Computed values

[DFT-r2SCAN] WTiZnO6 [P-31c, trigonal]: pressure coefficient of the band gap dE_g/dP = -3.6 meV/GPa, computed band-gap deformation potential dE_g/d ln V = 0.53 eV, computed slope of the minimum direct gap vs. ln(V/V_0) = 1.37 eV, modulus of hydrostatic compression = 146 GPa
[DFT-r2SCAN] La2Si3O9 [C2/m]: pressure coefficient of the band gap dE_g/dP = 26.5 meV/GPa, computed band-gap deformation potential dE_g/d ln V = -4.31 eV, computed slope of the minimum direct gap vs. ln(V/V_0) = -4.31 eV, modulus of hydrostatic compression = 163 GPa